monoclinic NaAlCrF6 (space group Pc, monoclinic) by r2SCAN+U (remark: the magnetic order is undecided) → net magnetic moment 0.44 μB per atom
orthorhombic copper(II) fluoride (CuF2) (space group Pbca, orthorhombic) by r2SCAN meta-GGA → formation energy -1.82 eV per atom [observed: CuF2 (P21/c): formation enthalpy -542.7 kJ/mol (298 K)]
triclinic Hg7O6Cl2 (space group P-1, triclinic) by r2SCAN+rVV10 → formation energy -0.51 eV per atom
C3Cl6 (space group Cm) by r2SCAN+rVV10 → volume 20.9 Å³ per atom